Simulation summary

CsHf2V3O12 in P213; r2SCAN meta-GGA; bulk modulus B 66 GPa
Al₂TeS₂ in I4₁md; r²SCAN+rVV10; volume per atom 25 Å^3/atom
Ag₂HgSiS₄ in I4̄2m; the study of doping limits (r²SCAN, against HSE06's band edges); E_CBM − E_pin for n-type doping 0.45 eV; p-type pinning level E_pin − E_VBM 0.35 eV
Hf₃TaIn₂B₆ in P3m1; r2SCAN meta-GGA; ΔE_f -0.8 eV per atom
Hf₂Ta₂PdSe in P4/nmm; rev-vdW-DF2; ΔE_f -0.5 eV per atom
ScNi₃ in Cmcm; r2SCAN meta-GGA; net magnetic moment μ 0.2 μB per atom
Zr4W3Re5 in Amm2, (013) surface; r2SCAN meta-GGA; surface formation energy 3.0 J/m^2
Cu₁₆Mg₇PdSi₈Se₂₄S₈ in Cm; r²SCANh; volume per atom 21 Å^3/atom